* Al2CTe in R3m, (11-20) surface, 9.2 Å film: HSE06@PBE theoretical electronic band gap 1.22 eV
* CsCl-type CsBr in Pm-3m: PBEsol theoretical electronic band gap 4.47 eV; vs measured: band gap = 7.5 eV (mean value)
* SnGeO<sub>4</sub> (1 1 0) surface in I4<sub>1</sub>md, 4.7 Å film: HSE06@PBE theoretical electronic band gap 3.52 eV
* Hf<sub>2</sub>ZrMoSe<sub>4</sub>Te<sub>4</sub>, freestanding sheet: PBEsol theoretical electronic band gap 0.00 eV
* MnCrAl2O4Cl4 in Fmm2, sheet, 2 layers: HSE06 theoretical electronic band gap 1.82 eV
* Hf<sub>2</sub>Ni<sub>2</sub>SiGe in P-4m2: GW (G₀W₀@PBE) theoretical electronic band gap 1.16 eV
* TaNb<sub>3</sub>S<sub>8</sub> in P-3m1: r2SCAN theoretical electronic band gap 0.00 eV
* InAl<sub>3</sub>P<sub>2</sub>Sb<sub>2</sub> in Pmm2: HSE06 theoretical electronic band gap 1.06 eV
* CsInTe<sub>3</sub> (0 1 0) surface in P2<sub>1</sub>/c, 13.3 Å film: LDA theoretical electronic band gap 1.08 eV
* Al<sub>5</sub>P<sub>2</sub>As<sub>3</sub> in I-4m2: PBEsol theoretical electronic band gap 1.30 eV
* CSi<sub>2</sub> in P3m1: LDA theoretical electronic band gap 0.00 eV
* Ge<sub>5</sub>C<sub>3</sub> in P-43m: LAK theoretical electronic band gap 0.00 eV
* Ga5AlN6 in P31m: HSE06@PBE theoretical electronic band gap 3.60 eV
* CdZnTe2 in R3m, (11-20) surface, 6.8 Å film: HSE06@PBE theoretical electronic band gap 2.25 eV
* AlGa<sub>2</sub>P<sub>3</sub> in Cmc2<sub>1</sub>: LDA theoretical electronic band gap 1.45 eV
* CsBaI<sub>3</sub> in Pnma: PBE0@PBE theoretical electronic band gap 5.51 eV
* Al<sub>6</sub>SbP<sub>2</sub>As<sub>3</sub> (10-10) surface in P31m, 12.0 Å film: HSE06@PBE theoretical electronic band gap 2.20 eV
* zinc-blende SiC (1 1 0) surface, 9.3 Å film, hydrogen-capped: HSE06@PBE theoretical electronic band gap 2.97 eV; vs measured: bulk SiC (3C, F-43m): band gap = 2.3 eV (indirect)
* α-quartz GeO<sub>2</sub> (0001) surface in P3<sub>2</sub>21, 5.7 Å film: HSE06@PBE theoretical electronic band gap 3.87 eV; vs measured: bulk GeO2 (hexagonal, quartz type, P3121): band gap = 6.6 eV
* θ-Al2O3 in C2/m: WC theoretical electronic band gap 4.39 eV; vs measured: band gap = 7.4 eV (θ)
* SnSi<sub>3</sub>S<sub>4</sub>Se<sub>4</sub> in P1: PBEsol theoretical electronic band gap 1.68 eV
* HfCoGa (10-10) surface in P-62m, 11.9 Å film: LDA theoretical electronic band gap 0.00 eV
* ZrNI in R-3m, freestanding sheet, 1 layer: PBE+D3(BJ) theoretical electronic band gap 0.73 eV
* Mo<sub>3</sub>WTe<sub>8</sub>, freestanding sheet: LDA theoretical electronic band gap 1.22 eV